Calculated properties

| Compound | Space group | Case | Theory | Remark | Result |
|---|---|---|---|---|---|
| tetragonal Rh₃BSn | I4/mcm | (100) facet, slab thickness = 8.6 Å | r2SCAN | - | work function 4.36 eV |
| tetragonal Zr₂Sn | I4/mcm | (101) facet, slab thickness = 8.7 Å | r2SCAN | - | density of states within about 0.2 eV of the Fermi level 0.774 states/eV per atom |
| cubic MgPtCuIn | F4̄3m | (110) facet, slab thickness = 4.5 Å | HSE06 | doubtful: it includes the strain energy of another functional's geometry | surface energy 0.99 J/m² |
| Sc2NbZn | P4/mmm | - | PBEsol | - | lowest optical phonon at the zone centre (negative if imaginary) 119.0 cm⁻¹ |